Calculated properties

r²SCAN+rVV10 gives Mg3H4O (Cmcm) a density of 1.76 g/cm³, an energy above competing phases of 57 meV/atom and a cohesive energy of 3.11 eV/atom.

r2SCAN gives ordered Mg0.5Hg0.5O (R-3m) a share of the positive part of the expansion at 300 K that modes with a negative Grüneisen parameter cancel, by r2SCAN of 0.00 % and a mean linear thermal expansion at 300 K in the full quasi-harmonic approximation by r2SCAN of 11.4 10⁻⁶/K.